First-principles data

With r²SCAN+U, we obtain for Ba$_{3}$In$_{2}$PuO$_{9}$ (P-3m1, trigonal) a nearest neighbours (Pu–O) of 2.06 Å, a nearest neighbours (In–O) of 2.10 Å and a nearest neighbours (Ba–O) of 2.85 Å. With r2SCAN, we obtain for LaInGe (Cmcm) an interband ε2 (0.5 eV) of 38, an interband ε2 (0.75 eV) of 20, an interband ε2 (1 eV) of 18, an interband ε2 (1.25 eV) of 17, an interband ε2 (1.5 eV) of 22 and an interband ε2 (2 eV) of 20.